[DFT (r2SCAN)] orthorhombic LuYCo₂C₂ [No. 47]: net magnetization = 0.0 μ_B/atom
[DFT (r2SCAN)] triclinic BaGeO₂(SO₄) [No. 2]: computed minimum direct band gap = 3.44 eV